Crystal & Symmetry & System & Theory & Result \\
\hline
NiAg2Cu4 & I4mm & biaxially strained by -4.5% in the (001) plane & optB88-vdW & density of states within about 0.2 eV of the Fermi energy 0.392 states/eV per atom \\
ZrVWC2 & R3m & - & vdW-DF-cx & density of states within about 0.2 eV of the Fermi energy 0.329 states/eV per atom \\
Hf2Ta3C5 & R-3m & +2% biaxial strain in (0001), no Poisson relaxation & DFT (PBEsol) & density of states within about 0.2 eV of the Fermi energy 0.284 states/eV per atom; strain energy 20.04 meV/atom; average in-plane stress (tensile positive) 13.48 GPa \\
CdSnSeTe & P3m1 & - & r2SCAN meta-GGA & density of states within about 0.2 eV of the Fermi energy 0.040 states/eV per atom \\
ZnAl4 & R-3m & - & PBE+D3(BJ) & density of states within about 0.2 eV of the Fermi energy 0.377 states/eV per atom \\
TaNbCo6 & P4/mmm & -2% uniaxial strain along [100] & DFT (PBE) & density of states within about 0.2 eV of the Fermi energy 0.924 states/eV per atom \\
RbCu4S3 & P4/mmm & - & PBE+D3 & density of states within about 0.2 eV of the Fermi energy 0.471 states/eV per atom \\
CoNi2Cu & C2/m & biaxially strained by +2% in the (001) plane & DFT (PBEsol) & density of states within about 0.2 eV of the Fermi energy 1.105 states/eV per atom; ⟨v_F⟩ 2.533 10⁵ m/s; spin polarization P close to the Fermi level -68.11 %; largest atomic spin magnetic moment 1.668 μ_B; strain energy 8.131 meV/atom; average in-plane stress (tensile positive) 5.916 GPa \\
RuNiGe4 & R-3m & - & DFT (PBEsol) & density of states within about 0.2 eV of the Fermi energy 0.487 states/eV per atom \\
Zr2InC MAX phase & P63/mmc & biaxially strained by -3% in the (0001) plane & r2SCAN meta-GGA & density of states within about 0.2 eV of the Fermi energy 0.274 states/eV per atom; strain energy 32.84 meV/atom; average in-plane stress (tensile positive) -9.881 GPa \\
Pt2PdNiSi4 & Pm & - & r2SCAN meta-GGA & density of states within about 0.2 eV of the Fermi energy 0.262 states/eV per atom \\
fcc Ti & - & - & PBEsol+SOC & density of states within about 0.2 eV of the Fermi energy 1.717 states/eV per atom; ⟨v_F⟩ 3.399 10⁵ m/s \\
Ca4AlBi & P4mm & - & WC & density of states within about 0.2 eV of the Fermi energy 0.729 states/eV per atom \\
HfNbO4 & R-3m & +1.2% uniaxial strain parallel to [0001] & DFT (PBE) & density of states within about 0.2 eV of the Fermi energy 0.965 states/eV per atom; strain energy 0.372 meV/atom; uniaxial stress σ (positive in tension) 1.785 GPa \\
SnGe2Si5 & P3m1 & +0.8% biaxial strain in the (0001) plane & GFN1-xTB (tight binding) & density of states within about 0.2 eV of the Fermi energy 0.088 states/eV per atom; strain energy 1.342 meV/atom; average in-plane stress (tensile positive) 1.173 GPa \\
AlSbP2F2 & P2/m & - & DFT (PBE) & density of states within about 0.2 eV of the Fermi energy 0.299 states/eV per atom \\
CoNiSn2 & Pnnm & - & DFT-LDA & density of states within about 0.2 eV of the Fermi energy 0.585 states/eV per atom \\
CoAuSn2 & P-3m1 & fixed CoCuSn2 cell & DFT (PBEsol) & density of states within about 0.2 eV of the Fermi energy 0.480 states/eV per atom; ⟨v_F⟩ 6.945 10⁵ m/s \\
IrIn & Pm-3m & biaxially strained by +2% in the (001) plane & AM05 & density of states within about 0.2 eV of the Fermi energy 0.553 states/eV per atom; ⟨v_F⟩ 3.661 10⁵ m/s; strain energy -0.652 meV/atom; average in-plane stress (tensile positive) 1.622 GPa \\
Ag2CuSn & Pmn21 & 4 GPa & DFT (PBEsol) & density of states within about 0.2 eV of the Fermi energy 0.245 states/eV per atom \\
Nb3Pt3SnGeSi2 & Pm & - & rev-vdW-DF2 & density of states within about 0.2 eV of the Fermi energy 0.447 states/eV per atom \\
PbSnPF & Amm2 & at 1 GPa & r2SCAN meta-GGA & density of states within about 0.2 eV of the Fermi energy 0.199 states/eV per atom; ⟨v_F⟩ 5.572 10⁵ m/s \\
PbZnSeTe & R3m & - & DFT (PBEsol) & density of states within about 0.2 eV of the Fermi energy 0.106 states/eV per atom \\
HfTiSi4 & Amm2 & -1% uniaxial strain parallel to [100] & DFT (PBEsol) & density of states within about 0.2 eV of the Fermi energy 0.233 states/eV per atom; strain energy 1.254 meV/atom; uniaxial stress σ (positive in tension) -2.583 GPa \\